DFT results

HgPdPt3S5 (C2) by r2SCAN+rVV10 (remark: without LO-TO splitting) → maximum zone-center phonon frequency (no LO-TO splitting) 457 cm⁻¹
potassium lithium hafnium telluride (KLiHfTe₃) (Pnma) by DFT (r2SCAN) (remark: without LO-TO splitting) → maximum zone-center phonon frequency (no LO-TO splitting) 364 cm⁻¹
γ-barium metaphosphate by r2SCAN+rVV10 (remark: without LO-TO splitting) → maximum zone-center phonon frequency (no LO-TO splitting) 1303 cm⁻¹
K₂TeS₂ (Imm2) by r2SCAN+rVV10 (remark: without LO-TO splitting) → maximum zone-center phonon frequency (no LO-TO splitting) 290 cm⁻¹
BSeS (Aea2) by DFT (r2SCAN) (remark: without LO-TO splitting) → maximum zone-center phonon frequency (no LO-TO splitting) 680 cm⁻¹
KCl₂F (P6̄m2) by hybrid DFT (HSE06) (remark: without LO-TO splitting) → maximum zone-center phonon frequency (no LO-TO splitting) 499 cm⁻¹
lithium aluminum tetrafluoride (Cccm) by DFT (r2SCAN) (remark: without LO-TO splitting) → maximum zone-center phonon frequency (no LO-TO splitting) 692 cm⁻¹
KVBr6 (I-4) by r2SCAN+rVV10 (remark: without LO-TO splitting) → maximum zone-center phonon frequency (no LO-TO splitting) 217 cm⁻¹
copper indium iodide (CuIn₃I₄) (I4̄3m) by r2SCAN+rVV10 (remark: without LO-TO splitting) → maximum zone-center phonon frequency (no LO-TO splitting) 111 cm⁻¹
thallium mercury bromide (Tl₃HgBr₅) (I4/mcm) by r2SCAN+rVV10 (remark: without LO-TO splitting) → maximum zone-center phonon frequency (no LO-TO splitting) 165 cm⁻¹
dilithium tetrafluoroberyllate (Cmcm) by r2SCAN+rVV10 (remark: without LO-TO splitting) → maximum zone-center phonon frequency (no LO-TO splitting) 921 cm⁻¹
2H-cadmium diiodide (P3̄m1) by r2SCAN+rVV10 (remark: without LO-TO splitting) → maximum zone-center phonon frequency (no LO-TO splitting) 135 cm⁻¹